DFT results

Cs4S7Ti2 (C2, no. 5) was studied in HSE, where its calculated electronic band gap equals 2.31 eV.

HfO2S2Zr (R3m, no. 160) was studied in r2SCAN+rVV10, where its calculated electronic band gap equals 2.60 eV.

Br7F3Nb2 (C2, no. 5) was studied in r2SCAN+rVV10, where its calculated electronic band gap equals 2.10 eV.

Within HSE, CaH2 (Fm-3m, no. 225) is found to have a calculated electronic band gap of 1.06 eV.

Within r²SCAN, As4Cu2Mn2Sr3 (Immm, no. 71) is found to have a calculated electronic band gap of 0.00 eV.

Within DD-r2SCANH, B2Mg2O5 (P-1, no. 2) is found to have a calculated electronic band gap of 9.51 eV.

Cs2SrPbSn3 (Pmn21) was studied in r²SCAN, where its calculated electronic band gap equals 0.81 eV.

ordered Cs0.5K1.5O (P-3m1, no. 164) was studied in HSE, where its calculated electronic band gap equals 1.73 eV.

Cu2GeTe3 (Cc, no. 9) was studied in HSE, where its calculated electronic band gap equals 0.20 eV.

Within HSE, NaSe4Tl2V (I-42m, no. 121) is found to have a calculated electronic band gap of 0.00 eV.

Within r²SCAN, B3ReTi2 (Cmcm, no. 63) is found to have a calculated electronic band gap of 0.00 eV.

ordered Ba0.5Sr0.5F2 (I41/amd, no. 141) was studied in HSE, where its calculated electronic band gap equals 8.76 eV.

GeYZn (P-62m, no. 189) was studied in GGA-PBE, where its calculated electronic band gap equals 0.00 eV.

CaF6Mg2 (P63/mcm, no. 193) was studied in HSE, where its calculated electronic band gap equals 9.40 eV.

AlB2V3 (Pmmn, no. 59) was studied in r²SCAN, where its calculated electronic band gap equals 0.00 eV.

CaKSb (Pnma, no. 62) was studied in r2SCANh, where its calculated electronic band gap equals 2.61 eV.